ωB97X-D3(BJ) gives gaseous GaFBr⁺ (singlet, cation of: bromofluorogallium) a harmonic vibrational frequency of mode 1 of 4 (ascending order) of 134 1/cm, a harmonic vibrational frequency of mode 2 of 4 (ascending order) of 135 1/cm, a harmonic vibrational frequency of mode 3 of 4 (ascending order) of 365 1/cm and a harmonic vibrational frequency of mode 4 of 4 (ascending order) of 837 1/cm.

PBEsol predicts that the band of the bend of OH bonded to Si (mixed with the Si-O stretch of OH bonded to Si; motion of the slab's own bonds; the lower in wavenumber of 2 such; one mode per cell) at the reacting site before the step O-H* + SiCl4 → O-SiCl3* + HCl on a-SiO<sub>2</sub> with 4.1 surface OH sites per nm² (1.5 nm² cell) (remark: such values missed their lab check in r2SCAN+rVV10; one small patch, and a learned potential made the glass; less sure, as it couples to atoms that were held) has a harmonic wavenumber of 812 1/cm.

RPBE at r2SCAN's lattice predicts that Mg on Si's site next to interstitial C in 4H-SiC (P63mc) (4H polytype, charge -2, Cs symmetry, local vibrational mode: the 3rd highest of 3, in a phonon gap) (remark: its lab check passed, but had no case like this) has a harmonic wavenumber of 654 1/cm.

ωB97X-D3(BJ) predicts that gaseous S(OH) (name: hydroxosulfur) has a harmonic vibrational frequency of mode 1 of 3 (ascending order) of 901 1/cm, a harmonic vibrational frequency of mode 2 of 3 (ascending order) of 1187 1/cm and a harmonic vibrational frequency of mode 3 of 3 (ascending order) of 3805 1/cm.

ωB97X-D3(BJ) predicts that gaseous HfO(OH)⁺ (singlet, cation of: hydroxooxohafnium) has a harmonic vibrational frequency of mode 1 of 6 (ascending order) of 231 1/cm, a harmonic vibrational frequency of mode 2 of 6 (ascending order) of 536 1/cm, a harmonic vibrational frequency of mode 3 of 6 (ascending order) of 604 1/cm, a harmonic vibrational frequency of mode 4 of 6 (ascending order) of 766 1/cm, a harmonic vibrational frequency of mode 5 of 6 (ascending order) of 1024 1/cm and a harmonic vibrational frequency of mode 6 of 6 (ascending order) of 3885 1/cm.

RPBE predicts that the H-C pair (H<sub>i</sub>–C<sub>S</sub>) in 2H-tungsten disulphide (2H polytype, at the measured lattice, charge -1, C3v symmetry, local vibrational mode: the highest of 4, mainly a stretch of C-H) has a harmonic wavenumber of 3086 1/cm.

PBEsol gives the band of the bend of SiH bonded to three Si (2 modes per cell) at the reacting site before the step Si-H* + HfCl4 → Si-HfCl3* + HCl on hydrogen-terminated silicon (111) with one hydrogen atom on every surface atom (1.2 nm² cell) an intensity-weighted band centre (harmonic) of 592 1/cm.

HSE06 at r2SCAN's lattice gives the C-B pair (C<sub>N</sub>–B<sub>Si</sub>) in β-trisilicon tetranitride (No. 176) (charge +1, C1 symmetry, local vibrational mode: the 2nd highest of 3) (remark: may lie within the host's longitudinal optical band) a harmonic wavenumber of 1152 1/cm.

r2SCAN+rVV10 predicts that the band of the antisymmetric N-H stretch of weakly hydrogen-bonded NH2 bonded to Al (6 modes per cell) at the reacting site before the step N-H* + MoO2Cl2 → N-MoO2Cl* + HCl on (NH<sub>2</sub> + H)/AlN(10-10) at full coverage (one NH<sub>2</sub> atop each surface Al, one H atop each surface N) (0.9 nm² cell) has an intensity-weighted band centre (harmonic) of 3554 1/cm and a harmonic vibrational frequency upon H-to-D isotopic substitution of 2612 1/cm.

ωB97X-D3(BJ) gives gaseous N2O⁻ (doublet, anion of: nitrous oxide) (remark: the ion is at best metastable) a harmonic vibrational frequency of mode 1 of 3 (ascending order) of 631 1/cm, a harmonic vibrational frequency of mode 2 of 3 (ascending order) of 1031 1/cm and a harmonic vibrational frequency of mode 3 of 3 (ascending order) of 1748 1/cm.

HSE06 at r2SCAN's lattice predicts that the O-H pair (O<sub>i</sub>–H<sub>i</sub>) in indium gallium zinc oxide (No. 10) (Ga and Zn ordered in rows, charge -1, C1 but nearly Cs symmetry, local vibrational mode: the 2nd highest of 4 found about its light atoms, a bend or wag of H across its bond to O) (remark: the defect has a further local mode, which wasn't calculated) has a harmonic wavenumber of 862 1/cm.

rev-vdW-DF2 gives the band of the torsion of SH bonded to Zn (mixed with the torsion of SH2 bonded to Zn; the lower in wavenumber of 2 such; one mode per cell) on (110) face of zinc-blende ZnS covered with one H<sub>2</sub>S per outermost zinc atom, with one in three molecules dissociated into SH and H (1.2 nm² cell) a harmonic wavenumber of 427 1/cm.

PBEsol at r2SCAN's lattice predicts that the Ti-C pair (Ti<sub>Ga</sub>–C<sub>O</sub>) in beta-gallia (No. 12) (charge -1, at a 4-fold site of O and a 6-fold site of Ga, C1 symmetry, local vibrational mode: the only one) (remark: its lab check passed, but had no case like this) has a harmonic wavenumber of 907 1/cm.

ωB97X-D3(BJ) predicts that gaseous POCl⁻ (doublet, anion of: chlorooxophosphorus) has a harmonic vibrational frequency of mode 1 of 3 (ascending order) of 231 1/cm, a harmonic vibrational frequency of mode 2 of 3 (ascending order) of 358 1/cm and a harmonic vibrational frequency of mode 3 of 3 (ascending order) of 1161 1/cm.

ωB97X-D3(BJ) gives gaseous InO(OH)⁻ (doublet, anion of: hydroxooxoindium) a harmonic vibrational frequency of mode 1 of 6 (ascending order) of 110 1/cm, a harmonic vibrational frequency of mode 2 of 6 (ascending order) of 307 1/cm, a harmonic vibrational frequency of mode 3 of 6 (ascending order) of 447 1/cm, a harmonic vibrational frequency of mode 4 of 6 (ascending order) of 489 1/cm, a harmonic vibrational frequency of mode 5 of 6 (ascending order) of 687 1/cm and a harmonic vibrational frequency of mode 6 of 6 (ascending order) of 3854 1/cm.

HSE06 at r2SCAN's lattice gives interstitial O next to interstitial O in bixbyite In2O3 (Ia-3) (charge 0, C1 symmetry, local vibrational mode: the highest of 2, mainly a stretch of O-O) (remark: its lab check passed, but had no case like this) a harmonic wavenumber of 1008 1/cm.

HSE06 at r2SCAN's lattice predicts that the P-N pair (P<sub>Si</sub>–N<sub>O</sub>) in hafnon (hafnium orthosilicate) (charge -2, Cs symmetry, local vibrational mode: the 2nd highest of 3, in a phonon gap) (remark: its lab check passed, but had no case like this) has a harmonic wavenumber of 800 1/cm.

rev-vdW-DF2 gives the band of the antisymmetric Ge-H stretch of GeH3 bonded to Ge (2 modes per cell) at the reacting site after the step GeH4(g) → GeH3* + H* (at two bonded surface atoms (bare Ge and bare Ge)) on otherwise H-terminated Ge(110) (1.4 nm² cell) (remark: the product may have lower forms) an intensity-weighted band centre (harmonic) of 2058 1/cm.

r²SCAN predicts that C on O's site next to Sn on Hf's site in monoclinic HfO2 (P21/c) (charge +2, at a 3-fold site of O, C1 symmetry, local vibrational mode: the 3rd highest of 3) (remark: its lab check passed, but had no case like this) has a harmonic wavenumber of 878 1/cm, a vibrational frequency in the harmonic approximation with the defect's C labelled as ¹³C rather than ¹²C of 857 1/cm and a harmonic wavenumber after ¹⁶O → ¹⁸O isotopic substitution of one oxygen atom 1.44 Å from the defect's carbon of 869 1/cm.

HSE06 at r2SCAN's lattice gives the Na-N pair (Na<sub>Mg</sub>–N<sub>O</sub>) in B1 magnesia (charge +3, C1 symmetry, local vibrational mode: the 2nd highest of 3, an asymmetric O-N-O stretch) (remark: its lab check passed, but had no case like this) a harmonic wavenumber of 974 1/cm.

rev-vdW-DF2 gives the band of the in-plane vibration of H bonded to three W (the lower in wavenumber of 2 such; 2 modes per cell) at the reacting site after the step H2 → H* + H* (H2 dissociates at a bond to H) on bare W(110) (1.1 nm² cell) (remark: such values missed their lab check in r2SCAN+rVV10; the product may have lower forms) an intensity-weighted band centre (harmonic) of 734 1/cm.

HSE06 at r2SCAN's lattice predicts that P on Si's site next to interstitial H in Si2N2O (Cmc21) (charge 0, C1 symmetry, local vibrational mode: the 3rd highest of 4, a bend or wag of H across its bond to P) (remark: may lie within the host's longitudinal optical band) has a harmonic wavenumber of 1287 1/cm.

ωB97X-D3(BJ) predicts that gaseous SeO2Cl (name: chlorodioxoselenium) has a harmonic vibrational frequency of mode 1 of 6 (ascending order) of 219 1/cm, a harmonic vibrational frequency of mode 2 of 6 (ascending order) of 258 1/cm, a harmonic vibrational frequency of mode 3 of 6 (ascending order) of 331 1/cm, a harmonic vibrational frequency of mode 4 of 6 (ascending order) of 400 1/cm, a harmonic vibrational frequency of mode 5 of 6 (ascending order) of 934 1/cm and a harmonic vibrational frequency of mode 6 of 6 (ascending order) of 944 1/cm.

RPBE at r2SCAN's lattice gives the H-Si pair (H<sub>i</sub>–Si<sub>Zr</sub>) in monoclinic zirconium oxide (charge +1, C1 symmetry, local vibrational mode: the highest of 6, mainly a stretch of O-H) (remark: rough, as the stretch pulls hard on its neighbours) a harmonic wavenumber of 3172 1/cm.

r2SCAN+rVV10 predicts that the band of the O-H stretch of hydrogen-bonded OH bonded to two Al and Mo (the higher in wavenumber of 2 such; one mode per cell) at the reacting site after the step O-H* + MoOCl4 → O-MoOCl3* + HCl on hydroxyl-covered (0001) face of alpha-Al<sub>2</sub>O<sub>3</sub> with 15.3 bridged OH groups/nm² (1.4 nm² cell) (remark: such values missed their lab check in r2SCAN+rVV10; the product may have lower forms) has a harmonic wavenumber of 3557 1/cm and a harmonic vibrational frequency upon H-to-D isotopic substitution of 2590 1/cm.

ωB97X-D3(BJ) gives gaseous InFCl⁻ (singlet, anion of: chlorofluoroindium) a harmonic vibrational frequency of mode 1 of 3 (ascending order) of 122 1/cm, a harmonic vibrational frequency of mode 2 of 3 (ascending order) of 230 1/cm and a harmonic vibrational frequency of mode 3 of 3 (ascending order) of 434 1/cm.

r2SCAN+rVV10 gives the band of the antisymmetric deformation of CH3 bonded to C (2 modes per cell) at the reacting site after the step EtSH → SEt* + H* (EtSH dissociates at a bond to H) on Mo(110) with no preadsorbed species (1.1 nm² cell) (remark: such values missed their lab check in r2SCAN+rVV10; the product may have lower forms) an intensity-weighted band centre (harmonic) of 1477 1/cm and a harmonic vibrational frequency upon H-to-D isotopic substitution of 1068 1/cm.

ωB97X-D3(BJ) predicts that gaseous ZnH2⁺ (doublet, cation of: zinc dihydride) has a harmonic vibrational frequency of mode 1 of 3 (ascending order) of 227 1/cm, a harmonic vibrational frequency of mode 2 of 3 (ascending order) of 958 1/cm and a harmonic vibrational frequency of mode 3 of 3 (ascending order) of 1508 1/cm.

ωB97X-D3(BJ) gives gaseous PbH3⁺ (singlet, cation of: lead trihydride) a harmonic vibrational frequency of mode 1 of 6 (ascending order) of 598 1/cm, a harmonic vibrational frequency of mode 2 of 6 (ascending order) of 598 1/cm, a harmonic vibrational frequency of mode 3 of 6 (ascending order) of 701 1/cm, a harmonic vibrational frequency of mode 4 of 6 (ascending order) of 1989 1/cm, a harmonic vibrational frequency of mode 5 of 6 (ascending order) of 2033 1/cm and a harmonic vibrational frequency of mode 6 of 6 (ascending order) of 2033 1/cm.

r2SCAN+rVV10 gives the band of the up-and-down vibration of H bonded to three Ru (one mode per cell) at the reacting site before the step Et* + H* → C2H6 (earlier: C2H6 dissociates at a bond to H) on Ru(0001) with no preadsorbed species (1.0 nm² cell) (remark: such values missed their lab check in r2SCAN+rVV10) a harmonic wavenumber of 1164 1/cm and a harmonic vibrational frequency upon H-to-D isotopic substitution of 825 1/cm.

ωB97X-D3(BJ) gives gaseous RuS3⁻ (doublet, anion of: ruthenium trisulfide) a harmonic vibrational frequency of mode 1 of 6 (ascending order) of 70 1/cm, a harmonic vibrational frequency of mode 2 of 6 (ascending order) of 141 1/cm, a harmonic vibrational frequency of mode 3 of 6 (ascending order) of 170 1/cm, a harmonic vibrational frequency of mode 4 of 6 (ascending order) of 508 1/cm, a harmonic vibrational frequency of mode 5 of 6 (ascending order) of 511 1/cm and a harmonic vibrational frequency of mode 6 of 6 (ascending order) of 563 1/cm.

HSE06 at r2SCAN's lattice gives interstitial H (H<sub>i</sub>) in diamond (carbon) (charge -1, D3d symmetry, local vibrational mode: the highest of 2) (remark: rough, as the stretch pulls hard on its neighbours) a harmonic wavenumber of 2333 1/cm.